DFT results

h-BN [P63/mmc], -0.75% biaxial strain in the (0001) plane; non-SCC DFTB+LJ (tight binding) (remark: doubtful); directionally averaged hole effective mass (harmonic mean) 0.922 m0
C49-titanium disilicide, -0.75% biaxial strain in the (001) plane; PBEsol; elastic strain energy 1.498 meV/atom; average in-plane stress (σ_xx + σ_yy)/2 (tensile > 0) -2.076 GPa
ordered Hg0.5Zn0.5S0.375Te0.625 [No. 156], +2.4% uniaxial strain along [1-100]; PBEsol; cell volume per atom 28.0 Å³/atom
TiPtSe4 [P2/m]; LDA; formation energy -0.69 eV per atom